First-principles data

ωB97M-V//r²SCAN+rVV10 gives the reaction Hf* + CH3OH(g) → Hf(OCH3)* + H* (on O) at a top Hf atom (originally bonded to 6 O) on clean m-HfO2(-111) (1.31 nm² cell) (remark: not checked against measurements) an energy of reaction for ligand uptake of -1.94 eV.

rev-vdW-DF2//r²SCAN+rVV10 predicts that the reaction AlCl2* + F* + SiCl4(g) → AlCl3* + SiFCl3(g) at a top Al atom (originally bonded to 5 F) on α-AlF3(01-12) at the pentacoordinated surface site (1.92 nm² cell) (remark: not checked against measurements; a state may be metastable) has an energy of reaction for ligand uptake of 0.92 eV.

RPBE//r²SCAN+rVV10 predicts that the reaction Zr(HCOO)3* + F* + HCOOH(g) → Zr(HCOO)4* + HF(g) at a top Zr atom (originally bonded to already come out onto the surface, 6.4 Å from its site, and has 6 F) on fluorinated monoclinic ZrO2(-111), with 18.0 F per nm² (in a rebuilt form of the surface, 1.33 nm² cell) (remark: not checked against measurements; includes a rearrangement of the surface; the surface has many rebuilt forms, and lower ones may exist; the surface is metastable, as it has a lower form) has an energy of reaction for ligand uptake of 0.13 eV.

r²SCAN+rVV10 gives the reaction AlH* + F* + H2(g) → AlH2* + HF(g) at a top Al atom (originally bonded to 3 F and 3 O) on fluorinated α-Al2O3(0001), with 10.2 F per nm² (in a rebuilt form of the surface, 1.37 nm² cell) (remark: not checked against measurements; a state may be metastable; the starting site has a lower form; the surface has many rebuilt forms, and lower ones may exist) an energy of reaction for ligand uptake of 2.91 eV.

rev-vdW-DF2//r²SCAN+rVV10 gives the reaction Ti(CH3)3* + F* + CH4(g) → Ti(CH3)4* + HF(g) at a top Ti atom (originally bonded to 4 O and 2 F) on fluorinated anatase TiO2(101), with 10.3 F per nm² (1.16 nm² cell) (remark: not checked against measurements; a state may be metastable) an energy of reaction for ligand uptake of 2.36 eV.

RPBE//r²SCAN+rVV10 predicts that the reaction Mg(OCH3)* + CH3OH(g) → Mg(OCH3)2* + H* (on O) at a top Mg atom (originally bonded to 5 O) on (100)-oriented MgO with a clean surface (1.41 nm² cell) (remark: not checked against measurements; a state may be metastable) has an energy of reaction for ligand uptake of -0.74 eV.

r²SCAN+rVV10 predicts that the reaction Hf* + F* + SiI4(g) → HfI* + SiFI3(g) at the added Hf atom (originally bonded to 6 F) on HfF4(100) slab with one more HfF4 unit (1.52 nm² cell) (remark: not checked against measurements) has an energy of reaction for ligand uptake of -0.18 eV.

r²SCAN+rVV10 gives the reaction Zn(NH3)* + NH3(g) → Zn(NH3)2* at a top Zn atom (originally bonded to 4 F and 1 O) on fluorinated wurtzite ZnO(10-10), with 11.9 F per nm² (1.34 nm² cell) (remark: not checked against measurements; the surface is metastable, as it has a lower form) an energy of reaction for ligand uptake of -1.44 eV.